Simulation summary

Task: estimate the DD-PBE0 + transition-state theory with r2SCAN prefactors result for H_i defect in amorphous In-Ga-Zn oxide, cation ratio In:Ga:Zn = 3:2:1 (model 7 (174 atoms/cell)) (remark: a learned potential made the glass; the activation energy is too high, to judge by measurements).
Answer: lg(D / cm² s⁻¹) at 100 °C for q = +1 -19.3, lg(D / cm² s⁻¹) at 200 °C for q = +1 -15.3, lg(D / cm² s⁻¹) at 300 °C for q = +1 -12.8 and lg(D / cm² s⁻¹) at 400 °C for q = +1 -11.0

Task: estimate the HSE06 (relaxed in HSE06) + transition-state theory with r2SCAN prefactors result for O-vacancy defect in a-In-Ga-Zn-O of metal composition In:Ga:Zn = 2:3:1 (atomic) (model 2 (174 atoms/cell)) (remark: a learned potential made the glass; not checked against measurements; corrected for the glass's own relaxation).
Answer: lg(D / cm² s⁻¹) at 100 °C, Fermi level at E_C, with trapping at charge 0 -26.5, lg(D / cm² s⁻¹) at 200 °C, Fermi level at E_C, with trapping at charge 0 -21.1, lg(D / cm² s⁻¹) at 300 °C, Fermi level at E_C, with trapping at charge 0 -17.6 and lg(D / cm² s⁻¹) at 400 °C, Fermi level at E_C, with trapping at charge 0 -15.2

Task: estimate the HSE06 (relaxed in HSE06) + transition-state theory with r2SCAN prefactors result for interstitial H in amorphous InGaZnO4 of low density (5.24 g/cm³) (168-atom sample no. 8) (remark: a learned potential made the glass; the activation energy is too high, to judge by measurements).
Answer: lg(D / cm² s⁻¹) at 100 °C for q = +1 -22.6, lg(D / cm² s⁻¹) at 200 °C for q = +1 -18.2, lg(D / cm² s⁻¹) at 300 °C for q = +1 -15.4 and lg(D / cm² s⁻¹) at 400 °C for q = +1 -13.4

Q: What does HSE06 + transition-state theory with r2SCAN prefactors give for O-vacancy defect in a-In-Ga-Zn-O of metal composition In:Ga:Zn = 2:1:1 (atomic) (model 8 (171 atoms/cell)) (remark: a learned potential made the glass; not checked against measurements)?
A: The lg(D / cm² s⁻¹) at 100 °C, Fermi level at E_C, with trapping at charge 0 is -23.5, the lg(D / cm² s⁻¹) at 200 °C, Fermi level at E_C, with trapping at charge 0 is -19.0 and the lg(D / cm² s⁻¹) at 300 °C, Fermi level at E_C, with trapping at charge 0 is -16.0.